Calculated properties

Sc2HfS4 in Cmmm, neutral H interstitial, 28-atom cell; vdW-DF-C09; N(E) within ~0.4 eV of E_F 0.392 states/eV per atom
Co2PtNi2Al5 intermetallic in P4mm, neutral aluminum monovacancy (next to 4 Co and 4 Ni), supercell of 40 atoms; hybrid DFT (HSE06); N(E) within ~0.4 eV of E_F 0.255 states/eV per atom
lanthanum rhodium silicide LaRhSi2 in P2_1/m; GAM; N(E) within ~0.4 eV of E_F 0.646 states/eV per atom
Ba2Pd4SbBi3 in C222, silicon-on-bismuth substitution (4-fold site), 1 out of 9; r²SCAN+SOC; N(E) within ~0.4 eV of E_F 0.500 states/eV per atom
TaIrCo intermetallic in P6_3/mmc; DFT-PBEsol; N(E) within ~0.4 eV of E_F 0.664 states/eV per atom; Voigt–Reuss–Hill shear modulus 134.1 GPa; E_Hill 350.5 GPa; second-order elastic constant C11 512.2 GPa; second-order elastic constant C12 253.2 GPa; second-order elastic constant C13 157.7 GPa
palladium germanide Pd3Ge4 in C2/m; SG4; N(E) within ~0.4 eV of E_F 0.371 states/eV per atom
Y4SiSb2 in I-42d, lutetium-on-yttrium substitution, 1 out of 16; DFT (r2SCAN); N(E) within ~0.4 eV of E_F 0.765 states/eV per atom
cobalt hafnium silicide Co2Hf3Si4 in C2/m; DFT-PBEsol; N(E) within ~0.4 eV of E_F 0.563 states/eV per atom
zirconium indium nitride Zr2InN in P6_3/mmc; DFT (r2SCAN); N(E) within ~0.4 eV of E_F 0.391 states/eV per atom
gold germanide Au12Ge in Im-3, copper-on-gold substitution, 1 out of 24; DFT-PBEsol; N(E) within ~0.4 eV of E_F 0.355 states/eV per atom
GeSiC in I-4m2, Ga substituting for Si, 1 in 10; DFT (LDA); N(E) within ~0.4 eV of E_F 0.107 states/eV per atom
δ-Al3Ni2; rev-vdW-DF2; N(E) within ~0.4 eV of E_F 0.289 states/eV per atom